Computed values

We ran PET-OMat-S (machine-learned potential) on NaKSe (P4/nmm) and found that its formation energy is -0.91 eV/atom.
We ran optB88-vdW on IrCuGaAl (Cmme) and found that its formation energy is -0.50 eV/atom.
We ran PBEsol on wolframite-type ScTaO4 (P2/c) and found that its formation energy is -3.29 eV/atom.
We ran WC on Zn3GeN (Pm-3m) and found that its formation energy is 0.26 eV/atom.
When LaIrSn3 (I4mm) is calculated with rMS-RPBEl, the formation energy is -0.63 eV/atom.
We ran RPA@r2SCAN on TiSn2O6 (P-31m) and found that its formation energy is -2.20 eV/atom.
We ran HSE06 on TiSi3O8 (P-4) and found that its formation energy is -2.97 eV/atom.
We ran PET-OMAD-S (machine-learned potential) on Sc2WB6 (P6/mmm) and found that its formation energy is -0.82 eV/atom.
When luzonite (Cu3AsS4) is calculated with HSE06 (remark: doubtful: it includes the strain energy of another functional's geometry), the formation energy is -0.30 eV/atom. Measurements on Cu3AsS4 (enargite, Pmn21) find a formation enthalpy of -179 kJ/mol (298.15 K).
When K2PbSb2 (Ibam) is calculated with rev-vdW-DF2, the formation energy is -0.24 eV/atom.
We ran LAK on YNi2Ge (P6_3/mmc) (remark: doubtful: it includes the strain energy of another functional's geometry) and found that its formation energy is -0.51 eV/atom.
We ran LDA on VIr2Zn (P4/mmm) (remark: doubtful: it includes the strain energy of another functional's geometry) and found that its formation energy is -0.37 eV/atom.
When Sc2GeN (P63/mmc) is calculated with HSE06, the formation energy is -1.41 eV/atom.
When Ti6AuTe2 (P-62m) is calculated with r2SCAN, the formation energy is -0.46 eV/atom.
When ScPt2Ni (P4/mmm) is calculated with r2SCAN, the formation energy is -0.95 eV/atom.
When BaCu2O4 (I4_1/a) is calculated with HSE06 (remark: doubtful: it includes the strain energy of another functional's geometry), the formation energy is -1.15 eV/atom.